Calculated properties

Formula & Symmetry & System & Method & Result & experiment \\
\hline
monoclinic ZrO2 & P21/c & Nb substituting for Zr, 1 in 8 & PBE & net spin moment of the cell 1 μB; largest spin moment on one atom 0.393 μB & - \\
tetragonal SiO2 & I-4, tetragonal & (110)-oriented surface, 6.3 Å thick film & PBEsol & ionization potential 8.16 eV & SiO2 (amorphous): ionisation energy = 9.4 eV \\
monoclinic HfZrSe2Te2 & P2/m, monoclinic & sheet, 2L & revPBE & density of states within about 0.2 eV of the Fermi level 0.188 states/eV per atom & - \\
rhombohedral GeSnSTe & R3m, rhombohedral & (11-20)-oriented surface, 4.2 Å thick film & HSE06@PBE & computed smallest direct gap 1.938 eV & - \\